First-principles data

At the EAM (force field) level, Co₃Cu₅ (space group P4/mmm) shows an elastic constant C44 of 86.74 GPa, a Poisson's ratio (Hill average) of 0.309, a longitudinal speed of sound in a polycrystal of 4.857 km/s, a transverse speed of sound in a polycrystal of 2.553 km/s and an elastic Debye temperature of 375.9 K.